DFT results

Within TASK on r2SCAN geometries, InAlP2 (P-4m2) with Be on 6.25% of the Al sites (6.8×10²⁰ cm⁻³) (ordered alloy, periodic array of neutral dopants, at the undoped r2SCAN lattice, no spin-orbit coupling) (remark: not checked against measurements) is found to have a cell volume times rms matrix element of the dopant potential between valence states separated by 0.55 Å⁻¹ and lying 0.19 eV from the band edge of 27 eV Å³.
cubic BN (F-43m) with Mg/(Mg+B) = 6.25% (5.3×10²¹ cm⁻³) (periodic array of neutral dopants, at the undoped r2SCAN lattice, no spin-orbit coupling) was studied in LAK on r2SCAN geometries (remark: not checked against measurements), where its cell volume times rms matrix element of the dopant potential between valence states separated by 1.23 Å⁻¹ and lying 0.47 eV from the band edge equals 63 eV Å³.